Simulation summary

We ran rev-vdW-DF2 on Br substituting for one Si atom at a depth of 3.2 Å in Si-terminated Mo3Si(110) (remark: this method missed its lab check on pure metals) and found that its energy to replace one silicon atom with bromine, referred to gaseous HBr less half a molecule of H2 and to solid silicon is 5.03 eV.
When the Lomer dislocation in BP (F-43m, No. 216) (Burgers vector 1/2⟨110⟩, line along ⟨110⟩, glide plane (001), core structure: 5/7 ring, dipole array with cores 15 Å apart) is calculated with DFT-r2SCAN (remark: not checked against measurements; depends a little on where the elastic correction puts the line; the crystal between the cell's cores is strongly sheared), the E_core (rc = b, mean of B and P cores) is 0.383 eV/Å.
When Sr-substituted Pbca HfO2 (antipolar orthorhombic), Sr/(all cations) = 3.12%, compensating O vacancy site fraction = 1.56% (lattice-matched to the polar phase's (111) plane under -2% biaxial strain, own minimum-energy orientation, cation disorder from a single Hf31SrO63 SQS) is calculated with DFT (LDA) (remark: not checked against measurements), the energy relative to the polar orthorhombic Pca2_1 film is -25.7 meV per formula unit.
When the reaction [C2H2N3]* + HfCp(NMe2)3 → NMe2* + [C2H2N3]Hf(C5H5)(NMe2)2 (HfCp(NMe2)3 = (cyclopentadienyl)tris(dimethylamido)hafnium) at a full inhibitor layer of 1,2,4-triazole (bound by triazole + NH2* → C2H2N3* + NH3; 3.4 per nm²), less one molecule per cell, on amorphous Si3N4 surface with 4.3 NH2 nm⁻² and 4.3 NH nm⁻² (cell footprint 1.16 nm²) is calculated with r²SCAN+rVV10 (remark: one patch of a glass that a learned potential made; the slab has a lower form), the q_Bader of the reacting Si atom at the transition state is 3.05 e and the q_Bader of the reacting Hf atom at the transition state is 2.40 e.
When a Zn atom (bonded to 4 O; 3.24 Å from the defect) at interstitial H (charge -1; as a hydroxyl; nearest metals Zn at 2.5 Å, Zn at 2.5 Å, Zn at 3.2 Å, Ga at 3.6 Å and In at 3.6 Å) in low-density amorphous InGaZnO4 (4.75 g/cm³) is calculated with HSE06 on r²SCAN geometries (remark: such values missed their lab check; a learned potential made the glass; metals trap two of the electrons, and in HSE06 such forms are almost never as stable as charge +1), the nuclear quadrupole coupling constant C_Q of ⁶⁷Zn is 24.2 MHz.
We ran DFT-r2SCAN on MgAu2Ga (P63/mmc, No. 194) (remark: not checked against measurements) and found that its open Fermi surface sheets as a percentage of total Fermi surface area is 96 % and its closed hole pockets, proportion of FS area is 3 %.
We ran RPBE//r²SCAN+rVV10 on the reaction O-H* + CoCp2 → O-Co(C5H5)* + CpH (first ligand exchange) on α-cristobalite SiO2(101) terminated by 4.9 non-geminal single silanol groups per nm² (cell cross-section 1.63 nm² parallel to the surface) (remark: r2SCAN+rVV10 missed its lab check on barriers; a higher saddle may lie on the way; a spin crossing wasn't calculated; its electronic state is in doubt) and found that its overall barrier height, largest energy difference between any state and a later, higher one, counting desorption is 1.64 eV.
When a pair of neutral Fe and Y atoms in vacuum (most stable electronic state found within the spin-unrestricted approach) is calculated with scalar-relativistic r²SCAN, the difference between the numbers of majority- and minority-spin electrons at 0.6 Å is 1, the difference between the numbers of majority- and minority-spin electrons at 0.7 Å is 1, the difference between the numbers of majority- and minority-spin electrons at 0.8 Å is 1, the difference between the numbers of majority- and minority-spin electrons at 0.9 Å is 1, the difference between the numbers of majority- and minority-spin electrons at 1 Å is 1 and the difference between the numbers of majority- and minority-spin electrons at 1.1 Å is 1.
When the gas-phase oxidative addition RhCl(CO) + HI → RhHClI(CO) is calculated with transition-state theory with Eckart tunneling on PBE0-D3(BJ)//ωB97X-D3(BJ) (remark: the same calculation in ωB97M-V missed its lab check on rates; needs a change of spin, so may be far slower; overstated, as the saddle lies below the reactants; may be far slower at low pressure), the decadic logarithm of the infinite-pressure rate coefficient in cm³ s⁻¹ molecule⁻¹ for the singlet route at 100 °C is -9.6, the decadic logarithm of the infinite-pressure rate coefficient in cm³ s⁻¹ molecule⁻¹ for the singlet route at 200 °C is -9.6, the decadic logarithm of the infinite-pressure rate coefficient in cm³ s⁻¹ molecule⁻¹ for the singlet route at 300 °C is -9.6 and the decadic logarithm of the infinite-pressure rate coefficient in cm³ s⁻¹ molecule⁻¹ for the singlet route at 400 °C is -9.7.
When the reaction Ru(tmm)* + O* → Ru(CH2C(CH)CH2)* + OH* on Ru(10-11) (tmm: trimethylenemethane) is calculated with rev-vdW-DF2 (remark: this method missed its lab check), the barrier height from the separately adsorbed reactants is 1.38 eV.
When the reaction N2H4* → 2 NH2* on Mo(110) precovered with 1.7 PhEt per nm² (1.75 nm² cell, PhEt: ethylbenzene) is calculated with harmonic transition-state theory on RPBE//rev-vdW-DF2 (remark: the search may have missed a lower arrangement of the layer; any barrier to entering the layer is left out), the log10 of the probability of reaction per impinging gas molecule at 300 °C, provided the layer does not block it is -3.3.
When the gas-phase reaction TeMe(NEt2) → TeMe + NEt2 is calculated with PBE0-D3(BJ), the Te-N bond distance to the departing ligand in the reactant complex is 2.031 Å, the cumulative Wiberg-Mayer bond order of the leaving ligand to the remaining fragment is 0.90, the relaxed force constant of the breaking bond is 235 N/m, the q_Bader(leaving ligand) in the reactant is -0.43 e and the electronic dissociation energy to frozen fragments is 204 kJ mol⁻¹.
We ran DFT-r2SCAN on the Al(Hf)-Sn(Hf) associate in baddeleyite-type HfO2 (charge state -1) (remark: such values missed their lab check) and found that its initial-state ΔEB(O 1s) w.r.t. perfect crystal (one atom at r = 3.1 Å from defect center, higher-valued of 2 site types at this r) is -0.08 eV, its initial-state ΔBE(O 1s) vs. defect-free crystal (single atom at r = 3.2 Å from defect center) is -0.86 eV, its initial-state ΔBE(O 1s) vs. defect-free crystal (single atom at r = 3.4 Å from defect center) is -0.46 eV, its initial-state ΔBE(O 1s) vs. defect-free crystal (single atom at r = 3.9 Å from defect center) is -0.33 eV, its initial-state O 1s BE shift vs. pristine bulk (one atom at 4.0 Å from the defect center, lower-valued of 2 distinct environments there) is -0.54 eV and its initial-state ΔEB(O 1s) w.r.t. perfect crystal (one atom at r = 4.0 Å from defect center, higher-valued of 2 site types at this r) is -0.17 eV.
When TiSi2 (Fddd, No. 70) (C54, lattice parameters b < a < c, pure shear stress on (011) in the [01-1] direction) is calculated with DFT-r2SCAN (remark: this method missed its lab check; in r2SCAN an instability sets in before the peak), the ideal shear strength τ_max (first peak of true stress vs. strain) is 22.6 GPa and the τ_ideal/G is 0.160.
We ran DFT-r2SCAN on an O atom (bonded to 3 In and 1 Zn at 2.13 to 2.25 Å) in amorphous mixed oxide of indium, gallium and zinc in the atomic proportions 10:1:1 (non-defective cell, melt-quench realization 1) (remark: such values missed their lab check; a learned potential made the glass) and found that its ¹⁷O NMR quadrupolar coupling parameter C_Q is 1.99 MHz and its ηQ is 0.33.
When TiO2:Hf (α-PbO2 structure, 4 Hf_Ti in the 8-f.u. cell) (one quasi-random structure, cell and atomic positions fully optimized) is calculated with r²SCAN+rVV10 (remark: this method missed its lab check; these methods wrongly put other TiO2 phases below rutile; the α-PbO2-type cell's phonons weren't tested), the relative phase energy E − E(rutile) is -66.9 meV per formula unit.
When the reaction Si-O + H2O → Si-OH + H-O of one molecule with one Si-O bond in Zn2SiO4 (amorphous) (at one 1.6 Å bond of the attacked SiO4 unit, selected for low transition-state energy, the leaving O bridging 1 Si and 1 Zn at an angle of 109°) is calculated with r²SCAN+rVV10 (remark: a learned potential made the glass; other bonds change too), the zero-point contribution to the precursor-state energy (referenced to the gas-phase molecule and pristine glass) is 0.12 eV and the change in zero-point energy on reaction (from the free molecule and the empty glass) is 0.12 eV.
We ran rev-vdW-DF2 on *RhI3 → *RhI2 + *I over Rh(111) (remark: this method puts whole depositions too far uphill) and found that its reaction energy with each species adsorbed separately is -0.03 eV.
We ran ωB97M-V//r²SCAN+rVV10 on a full inhibitor layer of butanal (bound by butanal + H* → C4H9O*) on hydroxylated monoclinic ZrO2(-111) with 4.5 bridging OH nm⁻² (1.33 nm² supercell, coverage of 3.0 molecules/nm²) (remark: r2SCAN+rVV10 missed its lab check on layers' densities and losses) and found that its mean reaction energy per molecule is -1.51 eV and its adsorption reaction energy of the weakest-bound molecule in the layer (negative = exothermic) is -1.44 eV.
We ran PBE0-D3(BJ) on the gas-phase reaction RhCp(cod) → Rh(cod) + Cp (cod: 1,5-cyclooctadiene) (remark: not checked against measurements) and found that its bond dissociation enthalpy at 298 K is 381.9 kJ mol⁻¹ and its reaction entropy ΔSr (298 K, 1 bar) is 207 J/(mol K).
When the aqueous equilibrium [Zn(C6H5N3)(H2O)5]²⁺ ⇌ [Zn(C6H4N3)(H2O)5]⁺ + H⁺ (ligand, in any protonation state: benzotriazole) is calculated with r²SCAN-D4/SMD//B3LYP-D4 with no outer waters and a literature proton hydration energy (remark: the same calculation in ωB97M-V/SMD missed its lab check; the method's mean absolute error on like measurements is 4.0 log units), the acid dissociation constant (pKa) at 25 °C is 4.9.
When Al–acac cleavage in Al(N(CH3)2)(acac)* forming Al(N(CH3)2)* and acac* on the Al/Rh-terminated (110) surface of RhAl (acac: acetylacetonate) is calculated with harmonic transition-state theory on RPBE//rev-vdW-DF2 (remark: DFT didn't follow the whole path), the log10(kf/s⁻¹) at 200 °C is -1.7, the log10(kf/s⁻¹) at 300 °C is 0.9, the log10(kf/s⁻¹) at 400 °C is 2.8 and the log10 of the backward rate constant in site⁻¹ s⁻¹ at 300 °C and unit coverages is 13.1.
When MAX-phase Mo2GaC (r2SCAN lattice parameters and atomic positions) is calculated with PBEsol + Boltzmann transport with a constant mean free path (remark: not checked against measurements), the three-axis average of the transverse orbital MR at a field-mean free path product of 100 T nm is 0.67 %, the three-axis average of the transverse orbital MR at a field-mean free path product of 1000 T nm is 23 %, the orbital Δρ/ρ (B ∥ I, three-axis average, Bℓ = 100 T nm) is 0.23 % and the orbital Δρ/ρ (B ∥ I, three-axis average, Bℓ = 1000 T nm) is 5.4 %.
We ran DFT-r2SCAN on a silicon vacancy near the interface between SiO2 and Si(001) in model 3 (4-fold Si-coordinated site in Si, 8.8 Å away from interface 2, EF = EV(Si), μ from elemental Si) (remark: one site in one model; the defect moves or rebonds away from this site; not checked against measurements) and found that its E^f (q = -1) is 4.28 eV.